Crystal  Space group  Theory  Result
LiTl2RhCl6  P-3m1  r2SCAN+rVV10  occupied Cl 3p band center relative to the valence band maximum -2.61 eV
lithium calcium aluminum germanide (Li₂CaAl₂Ge₂)  R3̄m  r2SCAN meta-GGA  EFG V_zz (Li) -0.07 ×10²¹ V/m²; Li quadrupolar asymmetry parameter η_Q 0.00; magnitude of e²qQ/h at the Li site 0.066 MHz; frequency of the uppermost Li NQR line 0.033 MHz; EFG V_zz (Ca) 0.42 ×10²¹ V/m²; Ca quadrupolar asymmetry parameter η_Q 0.00
Ba2Ag2NiO2Se2  I4/mmm  r2SCAN meta-GGA  energy offset ΔE to the next same-spin valence band 0.00 eV
intermetallic Sr₂Au₃In₅  Cmc2₁  r2SCAN meta-GGA  Sr 4d partial density of states at the Fermi level per eV per Sr atom 0.41; Au 5d partial density of states at the Fermi level per eV per Au atom 0.069; In 5s partial density of states at the Fermi level per eV per In atom 0.065; In 5p partial density of states at the Fermi level per eV per In atom 0.43
samarium ruthenium germanide (SmRu₂Ge₂)  I4/mmm  r2SCAN meta-GGA  density of states at the Fermi energy 0.43 per eV per atom
CeCl2F4  P2/m  r2SCAN+rVV10  average volume per atom 19.8 A^3/atom
yttrium orthoniobate  C2/m  r2SCAN meta-GGA  Bader partial charge averaged over Y sites 2.26 e; Bader partial charge averaged over Nb sites 2.85 e; Bader partial charge averaged over O sites -1.28 e
intermetallic Ti₃ZnAl₂  P4/mmm  r2SCAN meta-GGA  elastic tensor component C11 223 GPa; elastic tensor component C12 44.1 GPa; elastic tensor component C13 86.7 GPa; elastic tensor component C33 179 GPa; elastic tensor component C44 117 GPa; elastic tensor component C66 44.8 GPa